DFT results

compound, space group, system, functional, result
La2NBr2F, Ibam, "interstitial H, in the growth that favours it most", r2SCAN with HSE06 band edges, ΔEf(q = +1) with the Fermi energy at the VBM -1.15 eV; ΔEf(q = -1) with the Fermi energy at the VBM 4.46 eV
NaCl-type potassium hydride, -, "point defect Nd(K), host decomposition products as atomic reservoirs", r2SCAN with HSE06 band edges, ΔEf(q = +2) with the Fermi energy at the VBM -3.76 eV; ΔEf(q = +1) with the Fermi energy at the VBM -1.34 eV; ΔEf(q = 0) with the Fermi energy at the VBM 2.15 eV; ΔEf(q = -1) with the Fermi energy at the VBM 6.53 eV